a collision-limit estimate on PBE0-D3(BJ) run on the gas-phase reaction TaCl4(NHtBu) → TaCl4 + NHtBu (remark: not checked against measurements) finished: upper limit of log10 k∞ (k∞ in s⁻¹) at 200 °C = -15.4, upper limit of log10 k∞ (k∞ in s⁻¹) at 300 °C = -9.3, upper limit of log10 k∞ (k∞ in s⁻¹) at 400 °C = -5.0
HSE06 (relaxed in HSE06) run on H_O (one H on an O site) in amorphous In-Ga-Zn oxide with In:Ga:Zn = 3:1:2, Fermi level at the conduction-band minimum, relative to ½O2 and ½H2 (remark: a learned potential made the glass; not checked against measurements) finished: site-to-site variation (standard deviation) of ΔH_f for the defect with charge +1 = 0.26 eV
r2SCAN+rVV10 run on Pt_5 on NH-terminated TiN(111), NH filling every site of the next N layer (remark: an idealized termination; this method missed its lab check; reactions weren't searched for, so a lower one may exist) finished: energy of the surface-bond-breaking configuration relative to the lowest-energy intact configuration = -0.28 eV
r2SCAN+rVV10 run on unsupported 8-cation-layer Hf0.5Zr0.5O2 (110) slab cleaved from the monoclinic P21/c phase, alternating Hf/Zr planes, under -1.5% in-plane biaxial strain, no adsorbates (remark: not checked against measurements; the k-mesh can miss a band edge) finished: χ (from bulk CBM, face with higher E_vac) = 1.78 eV, electron affinity E_vac − E_C (bulk E_C, lower of the two faces' vacuum levels) = 1.73 eV